With DFT (PBEsol), we obtain for Y2MoWO8 (space group C2) (remark: doubtful: the cell and its end members may not have kept one structure) an energy relative to the composition-weighted average of YWO4 and YMoO4 in their C2/c forms of -15.16 meV per atom.